Formula; Symmetry; System; measured; Method; Remark; Result
monoclinic Cs6B2SO5; Pm, no. 6; -; -; MACE-MPA-0 (machine-learned potential); -; "transverse wave speed cT in a polycrystalline solid 1.105 km/s; Debye temperature derived from elastic moduli 113.9 K"
monoclinic AlBN2; Cm, no. 8; -; -; DFT (LDA); -; average volume per atom 8.8 A^3/atom
ScTiN; P-6m2; -; -; DFT (r2SCAN); -; "ab-plane electron-phonon resistivity at 300 K 30.29 μΩ·cm; phonon-limited electrical resistivity ρc at 300 K 36.25 μΩ·cm; electron-phonon mass enhancement parameter λ 0.159; electronic mean free path ℓ at 300 K 10.03 nm"
rhombohedral Ca4As2BrI; R-3m, no. 166; -; -; DFT (r2SCAN); -; directionally averaged hole effective mass (harmonic mean) 0.654 m₀
monoclinic Ba2AgAuSb2; Pc, no. 7; -0.5% uniaxial strain along [100]; -; DFT (PBEsol); without LO-TO splitting; top zone-centre optical mode 167 cm^-1
hexagonal FeGe; P6/mmm; +3% biaxial strain in the (10-10) plane, other dimensions held; unstrained FeGe (B20, P213): saturation moment per atom = 0.5 μB (bulk, field-saturated helimagnet); DFT (LDA); -; net magnetic moment μ 0.97 μB/atom
cubic Ba2AuBi; Fm-3m, no. 225; -; -; PET-OMat-S (machine-learned potential); without LO-TO splitting; top zone-centre optical mode 81 cm^-1
trigonal MgCd2S3; P-3m1, no. 164; -; -; PET-OMAD-S (machine-learned potential); -; "modulus of rigidity (Hill average) 39.59 GPa; isotropic Young's modulus in the Voigt–Reuss–Hill (VRH) scheme 101.5 GPa; elastic tensor component C11 129.8 GPa; elastic tensor component C12 49.53 GPa; elastic tensor component C13 53.39 GPa; elastic tensor component C33 127.2 GPa"
CuAu-type copper indium sulfide; -; -1.5% biaxial strain in the (110) plane; -; revTPSS; -; "energy relative to the unstrained structure 2.250 meV atom⁻¹; mean in-plane stress σ∥ (positive = tensile) -0.933 GPa"
rhombohedral NiCu2In4; R-3m, no. 166; +3% biaxial strain in the (0001) plane; -; AM05; -; "electronic density of states near the Fermi level (within about 0.2 eV) 0.436 states/eV per atom; mean in-plane stress σ∥ (positive = tensile) 2.833 GPa"
rhombohedral In4BPSb4; R3m, no. 160; -; -; hybrid DFT (HSE06); -; formation enthalpy 0.06 eV/atom
rhombohedral Lu6TeS12; R-3, no. 148; -; -; hybrid DFT (HSE06); doubtful; computed smallest valence-to-conduction band gap at the same k-point 0.366 eV
trigonal barium disilicide; P-3m1, no. 164; +3.6% shear strain between [0001] and [1-100]; -; DFT (r2SCAN); -; "⟨dNN⟩ 2.717 Å; shortest Si nearest-neighbour distance 2.434 Å; first-shell Si bond distance (max.) 2.455 Å"
triclinic AgZn3InSe5; P1, no. 1; -; -; DFT (PBEsol); -; lowest zone-centre optic mode frequency (negative when imaginary) 36.98 cm^-1
PtS2; Fd-3m; -; -; r²SCAN0; -; computed smallest valence-to-conduction band gap at the same k-point 2.940 eV
tetragonal Ba3W2N6; I4/mmm, no. 139; -; -; DFT (r2SCAN); -; electronic density of states near the Fermi level (within about 0.4 eV) 0.125 states/eV per atom
In2Al4N5P; P3m1; -; -; BEEF-vdW; -; formation enthalpy -0.62 eV/atom
BaZnAsH; P4/nmm; -; -; hybrid DFT (HSE06); -; me* 0.21 m₀
tetragonal ZrHfGe2Sb2; P4mm, no. 99; -; -; rSCAN; -; average volume per atom 20.9 A^3/atom
Zr2CuAl; Pmmm; -; -; DFT (PBEsol); -; computed E_gap 0.00 eV
monoclinic Sc2Te2S; C2/c, no. 15; -; -; DFT (PBEsol); -; formation enthalpy -1.40 eV/atom
orthorhombic VGa; Cmcm, no. 63; +0.75% biaxial strain in the (001) plane; -; CHGNet 0.3.0 (machine-learned potential); -; lowest zone-centre optic mode frequency (negative when imaginary) 54.79 cm^-1
HfIn; P21/m; on the lattice of NbIn; -; hybrid DFT (HSE06); -; "electronic density of states near the Fermi level (within about 0.2 eV) 0.630 states/eV per atom; Fermi-surface average of vF 3.792 10⁵ m/s"
rhombohedral Sn2Ge2STe3; R3m, no. 160; +1.5% biaxial strain in the (0001) plane; -; PET-OMat-S (machine-learned potential); -; average volume per atom 29.2 A^3/atom